{"compound": "formation of PtH(CH2CHCH2)2(OH) from Pt(CH2CHCH2)2 and H2O by gas-phase oxidative addition", "method": "ωB97X-D3(BJ)", "Hirshfeld charge of Pt in the first reactant [e]": 0.27, "separation between the O and H atoms of the second reactant's reacting bond [angstrom]": 0.96, "Mayer bond index for the O-H bond that reacts in the second reactant": 1.00, "q_Hirshfeld(O) in reactant 2 [e]": -0.33}
{"compound": "formation of PtH(GeH3)(CH3)2(CO)2 from Pt(CH3)2(CO)2 and GeH4 by gas-phase oxidative addition", "method": "ωB97X-D3(BJ)", "Hirshfeld charge of Pt in the first reactant [e]": 0.27, "separation between the Ge and H atoms of the second reactant's reacting bond [angstrom]": 1.53, "Mayer bond index for the Ge-H bond that reacts in the second reactant": 0.96, "q_Hirshfeld(Ge) in reactant 2 [e]": 0.24}
{"compound": "oxidative addition of N2H4 to Pt(CH3)2(cod) in the gas phase, giving Pt(CH3)2(NH2)2(cod)", "system": "cod: 1,5-cyclooctadiene", "method": "ωB97X-D3(BJ)", "Hirshfeld charge of Pt in the first reactant [e]": 0.36, "length of the reacting N–N bond in the second reactant [angstrom]": 1.42, "Mayer bond index of the reacting N–N bond of the second reactant": 1.08, "partial atomic charge (Hirshfeld) on the reacting nitrogen of the second reactant [e]": -0.23}